DFT results

According to Boltzmann equation in r²SCAN+rVV10, Y3InTe2 (C2/m) (temperature: 300) has an average frequency-normalised phonon linewidth at room temperature (Boltzmann transport, r2SCAN) of 0.65 %.
According to DFT (r2SCAN), Ag2FeSnTe4 (I-42m) has a compression modulus of 43 GPa.